Compound; Symmetry; System; Functional; Remark; Result
CsRb2ReO4; I-42m; -; PBEsol; without LO-TO splitting; highest phonon wavenumber at q = 0 (without LO–TO splitting) 847 1/cm
MgHgSi2As4; Aem2, no. 39; -; PBEsol; -; formation enthalpy -0.11 eV atom⁻¹
Be2Hg3Se2Te3; R3m, no. 160; -; r2SCAN; doubtful: the gap is so narrow that the bands may be crossed or inverted; calculated direct band gap 0.043 eV
Ge9Sn; I-4; -1.6% biaxial strain in the (001) plane; PET-MAD-S 1.6 (machine-learned potential); -; "strain-induced change in total energy 3.869 meV per atom; mean in-plane stress σ∥ (positive = tensile) -1.632 GPa"
PbZnSSe; P6_3mc, no. 186; -; HSE06; -; conduction-band effective mass 0.91 m_e
Sc2RuCu; Fm-3m, no. 225; -; r2SCAN; -; "second-order elastic constant C44 56.84 GPa; ν (Hill average) 0.325; polycrystalline P-wave velocity 5.456 km/s; shear sound speed (polycrystalline) 2.776 km/s; Debye temperature ΘD from the average sound velocity 363.6 K"
RbBeSb; P6_3/mmc, no. 194; -; r2SCAN+D4; -; formation enthalpy -0.31 eV atom⁻¹
C12H12N2Se2; P-1, no. 2; at 3 GPa; LDA; -; atomic volume 8.6 Å^3/atom
CaCoF6; R-3m, no. 166; on the lattice of BaCoF6; r2SCAN; -; total magnetic moment per atom 0.62 μB per atom
Mg2Y3Al; P-3m1, no. 164; -; PBEsol; -; "mean density of states in a window of roughly ±0.2 eV centred on EF 0.988 states/eV per atom; modulus of rigidity (Hill average) 30.75 GPa; Young's modulus E in the Hill approximation 77.04 GPa; second-order elastic constant C11 110.7 GPa; second-order elastic constant C12 30.23 GPa; second-order elastic constant C13 16.05 GPa"
Co2NiPd; P21/m; -; PBEsol; -; total magnetic moment per atom 1.10 μB per atom
boron triiodide; P6_3/m, no. 176; -; r2SCAN+D3(BJ); doubtful; hole conductivity effective mass (directional harmonic mean) 1.699 m_e
Co3SiTe4; I-42m; -; PET-OMat-S (machine-learned potential); -; formation enthalpy 0.14 eV atom⁻¹
W2Pb2S5Se3; P3m1, no. 156; at 1 GPa; rev-vdW-DF2; -; calculated bandgap energy 0.00 eV
Mn2AuSnS4; I-42m; -; LDA; -; calculated bandgap energy 0.00 eV
Na2LiAg3C6; R32, no. 155; -; HSE06; -; atomic volume 20.5 Å^3/atom
MgZnSe2; Pmc2_1, no. 26; -; PBEsol; -; atomic volume 24.3 Å^3/atom
BeNa2GeO4; I-4, no. 82; -; HSE06; -; formation enthalpy -2.08 eV atom⁻¹
Si4CGe3; P3m1, no. 156; -; optB88-vdW; -; atomic volume 19.1 Å^3/atom
MgTaCo6; P4/mmm, no. 123; -; HSE06; "doubtful: the run may have ended in a false, metastable or unconverged electronic or spin state; without LO-TO splitting"; highest phonon wavenumber at q = 0 (without LO–TO splitting) 345 1/cm
YGaB2O6; R-3; -; MACE-MPA-0+D3(BJ) (machine-learned potential); -; "modulus of rigidity (Hill average) 72.59 GPa; Young's modulus E in the Hill approximation 189.2 GPa; second-order elastic constant C11 324.2 GPa; second-order elastic constant C12 126.6 GPa; second-order elastic constant C13 99.77 GPa; second-order elastic constant C33 195.3 GPa"
B8P6SbAs; Amm2, no. 38; -1.2% uniaxial strain along [001]; HSE06; -; "calculated direct band gap 1.773 eV; hole conductivity effective mass (directional harmonic mean) 0.278 m_e; strain-induced change in total energy 1.732 meV per atom; uniaxial stress (+ tensile, − compressive) -3.621 GPa"
FeCoPtNi; P2/m; -; EAM (force field); -; "modulus of rigidity (Hill average) 49.27 GPa; Young's modulus E in the Hill approximation 135.9 GPa; ν (Hill average) 0.379; polycrystalline P-wave velocity 4.376 km/s; shear sound speed (polycrystalline) 1.931 km/s; Debye temperature ΘD from the average sound velocity 286.8 K"
Ru2As3P; Pm, no. 6; -2.4% biaxial strain in the (001) plane; r2SCAN; -; atomic volume 15.7 Å^3/atom